DFT results

1. aluminum nitride, nearest-neighbor Li$_\text{Al}$–V$_\text{N}$ pair, charge +2, spin 1/2, about Cs symmetry, nucleus: Al with 4 N at 1.89 to 1.90 Å, 2.87 Å from the atom with the most spin: DD-PBE0 on HSE06 geometries ²⁷Al nuclear quadrupole coupling constant (NQCC) 1.27 MHz, ∫(ρ↑ − ρ↓) dV over the atom's Voronoi cell -0.003 electrons